First-principles data

amorphous HfO$_2$, Hf vacancy defect; HSE06 (remark: this method missed its lab check; a learned potential made the glass; only 2 of 6 sites gave a value); standard deviation over sites of the vertical charge transition level above the VBM, charge -4 to -3: 0.14 eV